Computed values

SevenNet-l3i5 (machine-learned potential) run on CsBa2PI2 [P-6m2] finished: wavenumber of the lowest-lying optical phonon at the Brillouin zone centre (negative if imaginary) = 21.67 cm-1
PBEsol run on Mg6WSeO12 [R-3] (remark: doubtful) finished: hole conductivity effective mass (directional harmonic mean) = 5.283 mₑ
PET-OMat-S (machine-learned potential) run on ZrTa2C3 [P-3m1, No. 164], +2.4% isotropic strain within the (0001) plane finished: strain energy per atom = 21.78 meV atom⁻¹, mean in-plane stress (negative in compression) = 12.02 GPa
PBE run on CrMnP2 [P-3m1] finished: mean atomic volume = 12.4 Å³ per atom
AM05 run on MoVN2 [P-6m2], on the lattice of MoNbN2 finished: calculated E_g = 0.00 eV
PBE run on AgCu2Al [F-43m, No. 216], at 1.5 GPa finished: DOS within ~0.2 eV of E_F = 0.270 states/eV per atom, ⟨v_F⟩ = 12.37 10⁵ m/s
PBE run on ordered CuInS1.5Se0.5 [C2, No. 5] finished: bulk modulus B = 60 GPa
PBE run on Ta2W3N5 [P-6m2], +2.4% biaxial strain in the (0001) plane finished: DOS within ~0.2 eV of E_F = 0.399 states/eV per atom, strain energy per atom = 24.26 meV atom⁻¹, mean in-plane stress (negative in compression) = 14.73 GPa
PBE run on Bi2RuFeO6 [R3, No. 146], +1.6% isotropic strain within the (0001) plane finished: magnetization M = 0.38 μB/atom
WC run on HfSiC2 [P63mc] finished: calculated lowest direct bandgap = 0.987 eV
WC run on TaNiAl2 [I-4m2, No. 119], uniaxial [110] strain of +3% finished: calculated E_g = 0.00 eV
MACE-MPA-0 (machine-learned potential) run on ordered Ba0.5Sr0.5ZrO3 [Amm2, No. 38], starting from the monoclinic Cm structure finished: mean atomic volume = 15.1 Å³ per atom